At the DFT-r2SCAN level, Al35CmN36 in P3m1 shows a calculated band gap of 3.41 eV.